| formula | space group | system | method | remark | smallest-magnitude principal value of the ²⁹Si hyperfine tensor [MHz] | intermediate-magnitude principal value of the ²⁹Si hyperfine tensor [MHz] | ²⁹Si A-tensor eigenvalue of greatest magnitude [MHz] |
|---|---|---|---|---|---|---|---|
| 3C-silicon carbide | - | vacancy–B defect pair (VSi–BSi), 3C polytype, charge -1, spin 1, about Cs symmetry, nucleus: Si with 4 C at 1.84 to 1.90 Å, 3.73 Å from the atom with the most spin, mean of 2 alike | HSE | the ground state is unsure; may be spin-contaminated; the isotropic part lacks core polarization | 14.5 | 14.8 | 15.9 |
| rutile germania | P4₂/mnm | vacancy–Si defect pair (VO–SiGe), charge +1, spin 1/2, about C2v symmetry, nucleus: Si with 5 O at 1.67 to 1.76 Å, part of the defect, 3.76 Å from the atom with the most spin | HSE | this charge is never the stable one; the isotropic part lacks core polarization | -2.33 | -2.45 | -5.48 |
| HfO2 | Pca21 | C on O's site next to Si on Hf's site, charge -1, spin 1/2, on the O site with 4 Hf at a mean 2.18 Å, about C1 symmetry, nucleus: Si with 3 O at 1.68 to 1.74 Å and 1 C at 1.86 Å, part of the defect, 1.86 Å from the atom with the most spin | HSE | this charge is never the stable one; the electron may be partly the host's own; the isotropic part lacks core polarization | 42.1 | 44.4 | 46.3 |
| zircon (ZrSiO₄) | - | F-on-O substitution (FO), charge 0, spin 1/2, about Cs symmetry, nucleus: Si with 4 O at 1.63 to 1.64 Å, 3.65 Å from the atom with the most spin | HSE | this charge is never the stable one; the isotropic part lacks core polarization | -13.2 | -13.3 | -14.8 |
| beta-silicon nitride | - | Hf–Ge defect pair (HfSi–GeSi), charge -1, spin 1/2, about C1 symmetry, nucleus: Si with 4 N at 1.65 to 1.74 Å, 3.09 Å from the atom with the most spin | HSE | this charge is never the stable one; the isotropic part lacks core polarization | -53.3 | -53.5 | -62.2 |
| alpha-quartz silica | P3₂21 | Zr–S defect pair (ZrSi–SO), charge -1, spin 1/2, about C1 symmetry, nucleus: Si with 3 O at 1.63 Å and 1 S at 2.02 Å, 3.37 Å from the atom with the most spin | HSE | the isotropic part lacks core polarization | 3.04 | 3.70 | -3.92 |